a search for hops corrected in HSE06 (with a learned potential, which alone relaxed some or all structures) predicts that Mg32TeSe25S6 (space group P3m1) has an activation energy for magnesium migration by the vacancy mechanism along the most favourable path, calculated with HSE06 of 0.84 eV.